{"compound": "Cs2CaSe2", "space_group": "#15", "system": "neutral missing calcium atom (VCa), supercell size: 30 atoms, reference: pure elements", "method": "HSE06", "remark": "doubtful: it includes the strain energy of another functional's geometry", "formation energy E_f [eV]": 6.31}
{"compound": "TiS2I2", "system": "antimony substitutional on sulfur (SbS) (site 1 of 2) in a sheet, substitution level 1/12", "method": "vdW-DF-C09", "remark": "doubtful", "CBM depth below vacuum [eV]": 4.93}
{"compound": "LaTlSSe", "space_group": "#160", "method": "HSE06", "formation energy from the elements [eV/atom]": -1.65}
{"compound": "IrCuAl2", "space_group": "#67", "system": "silicon substitutional on aluminum (SiAl) (12-fold site), substitution level 1/24", "method": "HSE06", "DOS near EF (about ±0.4 eV) [states/eV per atom]": 0.107}
{"compound": "zirconium tungstate", "space_group": "#15", "expt.": "ZrW2O8 (cubic, P213): bulk modulus 72.5 GPa", "method": "PET-MAD-S 1.6 (machine-learned potential)", "incompressibility [GPa]": 122}
{"compound": "AgPbI3", "space_group": "#36", "method": "r2SCAN+D3(BJ)", "V/N [Å3/atom]": 39.7}
{"compound": "Rh3Ni4", "system": "slab model of the (001) surface, thickness ≈ 12 Å, indexed as {100} in the underlying cubic cell, Ru substituted for the outermost Rh", "method": "HISS", "net magnetic moment μ [μB/atom]": 1.34}
{"compound": "Nb2WSiGe", "space_group": "#26", "method": "revTPSS", "remark": "doubtful: it includes the strain energy of another functional's geometry", "energy relative to the composition-weighted average of Nb2WSi2 and Nb2WGe2 in their P4/mbm forms [meV atom⁻¹]": 1.634}
{"compound": "calcium ruthenium trioxide", "space_group": "#182", "system": "sodium substitutional on calcium (NaCa), substitution level 1/6", "method": "HSE06", "remark": "doubtful: the cells may differ in a second way, such as a distortion that only some of them made, so their differences needn't come from the stated change", "DOS near EF (about ±0.4 eV) [states/eV per atom]": 0.271}
{"compound": "PdNiAuIn", "space_group": "Pmmm", "system": "neutral Au vacancy, 32-atom cell", "method": "PBEsol", "DOS near EF (about ±0.4 eV) [states/eV per atom]": 0.539}
{"compound": "VSn4Se10", "space_group": "#12", "system": "two-dimensional crystal, 2 ML", "method": "rVV10", "remark": "doubtful: the cells may differ in a second way, such as a distortion that only some of them made, so their differences needn't come from the stated change", "cleavage energy [J m⁻²]": 0.37}
{"compound": "In5GaP2As4", "space_group": "P3m1", "system": "Si substituting for Ga, 1 in 4", "method": "PBEsol", "remark": "doubtful", "total magnetization of the cell [Bohr magnetons]": 0.155, "largest local spin magnetic moment μ_spin [Bohr magnetons]": 0.019}